Computed values

Si substituting for Ga (8-fold site) in MgNi4Ga3 [R-3m] (1 in 12) was studied in HSE, where its substitutional energy equals -0.25 eV.
The point defect Br_S (site 1 of 2) in ordered PbS₀.₄Se₀.₂Te₀.₄ [C2] (1 out of 6) was studied in PET-OMAD-S (machine-learned potential), where its substitutional energy equals -0.36 eV.
Within r2SCAN+rVV10, the point defect Sb_Te in Pb3 S2 Te1 [P1̄] (1 out of 4) (remark: doubtful: it includes the strain energy of another functional's geometry) is found to have a substitutional energy of 1.53 eV.
Within GGA-PBEsol, the point defect O_N (site 2 of 2) in Hf4 In1 N3 [P6₃/mmc] (1 out of 18) is found to have a substitutional energy of -0.57 eV.
Al substituting for Mg (site 6 of 6) in Mg4YCu [Cmmm] (1 in 32) was studied in PET-OMat-S (machine-learned potential), where its substitutional energy equals -0.09 eV.
The point defect Bi_Mo (site 1 of 3) in Mo3 S3 Te5 V1 [P1] (1 out of 6) was studied in HSE (remark: doubtful: it includes the strain energy of another functional's geometry), where its substitutional energy equals 4.20 eV.
Within PET-OMat-S (machine-learned potential), As substituting for P (next to 4 In) in In4AlP4Sb [I-4m2] (1 in 12) is found to have a substitutional energy of 0.01 eV.
Within GGA-PBEsol, the point defect S_Cl in Cl6 Fr2 Ta1 [Fm3̄m] (1 out of 24) is found to have a substitutional energy of 0.31 eV.
The point defect Se_S (site 3 of 4) in Cd5 Hg1 S4 Te2 [P1] (1 out of 16) was studied in GGA-PBEsol, where its substitutional energy equals 0.09 eV.
Within PET-OMAD-S (machine-learned potential), the point defect Sb_S (site 2 of 3) in enargite (Cu₃AsS₄) (1 out of 16) is found to have a substitutional energy of 1.38 eV.
The point defect Hg_In (site 1 of 2) in In2 N8 Sc3 Y3 [Pm] (1 out of 4) was studied in r2SCAN+rVV10, where its substitutional energy equals 3.13 eV.
Within GGA-PBEsol, Ni substituting for Mn in Mn3Co8Si5 [Pm-3m] (1 in 6) is found to have a substitutional energy of 0.49 eV.